DFT results

RbMgScO3 (Cmcm) by r2SCAN shifted to the HSE06 gap -> static index of refraction (electronic only) 1.79, ε_∞ 3.22, index of refraction at 589 nm 1.82, long-wavelength refractive-index anisotropy 0.059, birefringence at a wavelength of 589 nm 0.062, Abbe number 44
EuCuScTe3 (Cmcm) by r2SCAN+rVV10 -> 5d orbital population per Eu atom (occupied states) 1.5, 4f orbital population per Eu atom (occupied states) 6.9, centre of gravity of the occupied Eu 4f states with respect to the top of the valence band -0.20 eV, 3d orbital population per Cu atom (occupied states) 9.8, centre of gravity of the occupied Cu 3d states with respect to the top of the valence band -3.05 eV, 3d orbital population per Sc atom (occupied states) 1.7